Simulation summary

crystal & space group & system & method & remark & result \\
\hline
Ga2NAs & P-4m2 & +2.25% shear strain between [100] and [001] & GGA-PBEsol & - & E$_{strain}$ 1.770 meV per atom; tangential stress 1.547 GPa \\
BiAs & F$\bar{4}$3m & - & revPBE & - & average DOS within approximately ±0.2 eV of the Fermi level 0.443 states/eV per atom; energy difference ΔE with respect to the R3m phase 202.1 meV per atom \\
L10 CoNi & - & - & PET-OMat-S (machine-learned potential) & - & volume 11 Å³ per atom \\
La$_2$SSe$_2$ & P$\bar{6}$m2 & -1.5% isotropic strain within the (10$\bar{1}$0) plane & LDA & - & volume 33 Å³ per atom \\
CHfSiO6 & P1 & +3% biaxial strain in the (100) plane & GGA-PBEsol & - & E$_{strain}$ 14.89 meV per atom; average in-plane stress (tensile positive) 6.591 GPa \\
ZrGeO$_4$ & Cmmm & - & revPBE & - & formation energy -2.2 eV per atom \\
Li$_8$PtO$_6$ & R$\bar{3}$ & P = 10 GPa & HSE06@PBE & - & computed band gap 4.2 eV \\
MnPtPdNi & Pmmm & - & SevenNet-0 (machine-learned potential) & - & volume 14 Å³ per atom \\
Ag2PdO2 & Immm & at 8 GPa & WC & without LO-TO splitting & highest-frequency Γ mode without LO–TO splitting 500 cm^-1 \\
ordered Ge$_{0.2}$Si$_{0.8}$ & R3m & +1.5% isotropic strain within the (0001) plane & Tersoff (force field) & - & volume 21 Å³ per atom \\
InGa$_5$N$_6$ & Cm & - & GGA-PBE & - & volume 12 Å³ per atom \\
Ga5AlN5P & P3m1 & - & MACE-MPA-0 (machine-learned potential) & - & formation energy -0.5 eV per atom \\
RbKCa$_2$F$_6$ & Fm$\bar{3}$m & - & GGA-PBEsol & doubtful & hole effective mass m$_h$* harmonically averaged over directions 3.476 mₑ \\
IrCo3 & P-6m2 & -1% biaxial strain in the (0001) plane & GGA-PBEsol & - & average DOS within approximately ±0.2 eV of the Fermi level 1.217 states/eV per atom; Fermi-surface average of v$_F$ 2.681 10⁵ m/s; spin polarisation in the vicinity of the Fermi level -3.50 %; largest single-site spin moment (m$_{max}$) 1.655 μB; E$_{strain}$ 4.411 meV per atom; average in-plane stress (tensile positive) -6.199 GPa \\
CSi2N4 & P21/m & - & PBE0@PBE & - & computed minimum direct band gap 4.695 eV \\
CrSe$_2$ & P$\bar{3}$m1 & +2% [11$\bar{2}$0] uniaxial strain & rVV10 & - & net spin moment 0.7 μB/atom \\